First-principles data

Compound, Space group, Method, Result
SrLa(AsO4)2, I-4, DFT-r2SCAN, nearest neighbours (As–O) 1.69 Å; nearest neighbours (La–O) 2.52 Å; nearest neighbours (Sr–O) 2.57 Å
MgV6O15, Cm, r2SCAN+U, nearest neighbours (V–O) 1.56 Å; nearest neighbours (Mg–O) 1.99 Å
VRh2Cu, P4/mmm, DFT-r2SCAN, nearest neighbours (V–Rh) 2.56 Å; nearest neighbours (Rh–Cu) 2.59 Å
SrAuGa2Ge, Imm2, DFT-r2SCAN, nearest neighbours (Au–Ga) 2.54 Å; nearest neighbours (Au–Ge) 2.64 Å; nearest neighbours (Sr–Ga) 3.38 Å
ScTiP, Pnma, DFT-r2SCAN, nearest neighbours (Ti–P) 2.54 Å; nearest neighbours (Sc–P) 2.73 Å
Y2B3C, Pmm2, DFT-r2SCAN, nearest neighbours (B–C) 1.76 Å; nearest neighbours (B–B) 1.83 Å; nearest neighbours (Y–B) 2.65 Å
Cr6(P3O10)(P2O7)2, P21/m, r2SCAN+U, nearest neighbours (P–O) 1.49 Å; nearest neighbours (Cr–O) 1.97 Å
AgAlCr4Te8, F-43m, r2SCAN+rVV10, nearest neighbours (Al–Te) 2.65 Å; nearest neighbours (Cr–Te) 2.69 Å; nearest neighbours (Ag–Te) 2.72 Å
LiSmSn2, Cmcm, DFT-r2SCAN, nearest neighbours (Li–Sn) 2.48 Å; nearest neighbours (Sm–Sn) 3.39 Å
Hf2CrPd9, P4/mmm, DFT-r2SCAN, nearest neighbours (Hf–Pd) 2.76 Å; nearest neighbours (Cr–Pd) 2.79 Å; nearest neighbours (Pd–Pd) 2.79 Å
K2CaSnBr6, R3, r2SCAN+rVV10, nearest neighbours (Ca–Br) 2.86 Å; nearest neighbours (Sn–Br) 2.94 Å; nearest neighbours (K–Br) 3.23 Å
Sc4Mg5Zr, P4/mmm, DFT-r2SCAN, nearest neighbours (Mg–Zr) 3.07 Å; nearest neighbours (Sc–Mg) 3.08 Å
Na3ZrV2S6, C2/m, DFT-r2SCAN, nearest neighbours (V–S) 2.49 Å; nearest neighbours (Zr–S) 2.55 Å; nearest neighbours (Na–S) 2.80 Å
Hf2ZrV9, R-3m, DFT-r2SCAN, nearest neighbours (V–V) 2.45 Å; nearest neighbours (Hf–V) 2.94 Å; nearest neighbours (Zr–V) 3.08 Å
ScAgAl, P-6m2, DFT-r2SCAN, nearest neighbours (Ag–Al) 2.61 Å; nearest neighbours (Sc–Ag) 3.06 Å
Ni5ZnS, P4/mmm, DFT-r2SCAN, nearest neighbours (Ni–S) 2.21 Å; nearest neighbours (Ni–Zn) 2.51 Å
Nb2Mn3Fe, C2, DFT-r2SCAN, nearest neighbours (Mn–Mn) 2.40 Å; nearest neighbours (Mn–Fe) 2.42 Å; nearest neighbours (Nb–Fe) 2.76 Å
Y3Se2, P-3m1, r2SCAN+rVV10, nearest neighbours (Y–Se) 2.84 Å
MnPdRhS4, Imma, DFT-r2SCAN, nearest neighbours (Pd–S) 2.33 Å; nearest neighbours (Mn–S) 2.37 Å; nearest neighbours (Rh–S) 2.37 Å
BiTiO3Cl, C2/m, r2SCAN+rVV10, nearest neighbours (Ti–O) 1.87 Å; nearest neighbours (Bi–O) 2.17 Å; nearest neighbours (Bi–Cl) 2.94 Å
Mn3Rh4Cu, Pmmm, DFT-r2SCAN, nearest neighbours (Mn–Rh) 2.58 Å; nearest neighbours (Rh–Cu) 2.59 Å
LiMn2O2(SO4)2, P1, r2SCAN+U, nearest neighbours (S–O) 1.46 Å; nearest neighbours (Mn–O) 1.80 Å; nearest neighbours (Li–O) 1.94 Å
Sc5MgRu6, Immm, DFT-r2SCAN, nearest neighbours (Sc–Ru) 2.72 Å; nearest neighbours (Mg–Ru) 2.76 Å
ReCl6, R-3, r2SCAN+rVV10, nearest neighbours (Re–Cl) 2.28 Å
Mn6ZnGe6, P6/mmm, DFT-r2SCAN, nearest neighbours (Mn–Ge) 2.52 Å; nearest neighbours (Zn–Ge) 2.54 Å
Co (cobalt), Im-3m, DFT-r2SCAN, nearest neighbours (Co–Co) 2.42 Å
Cs2AgNdI6, P-3m1, r2SCAN+rVV10, nearest neighbours (Ag–I) 3.05 Å; nearest neighbours (Nd–I) 3.10 Å; nearest neighbours (Cs–I) 4.20 Å
Na3Ag2HP4O14, P-1, DFT-r2SCAN, nearest neighbours (H–O) 1.20 Å; nearest neighbours (P–O) 1.50 Å; nearest neighbours (Ag–O) 2.11 Å; nearest neighbours (Na–O) 2.33 Å
Ca3NTe, Pm-3m, DFT-r2SCAN, nearest neighbours (Ca–N) 2.42 Å; nearest neighbours (Ca–Te) 3.43 Å
TiNi4Cu3, I4/mmm, DFT-r2SCAN, nearest neighbours (Ni–Cu) 2.47 Å; nearest neighbours (Ti–Ni) 2.50 Å
Sc8NiAu2, C2/m, DFT-r2SCAN, nearest neighbours (Sc–Ni) 2.64 Å; nearest neighbours (Sc–Au) 2.70 Å
C4H11ClSi, Pna21, r2SCAN+rVV10, nearest neighbours (C–H) 1.09 Å; nearest neighbours (C–Cl) 1.81 Å; nearest neighbours (Si–C) 1.86 Å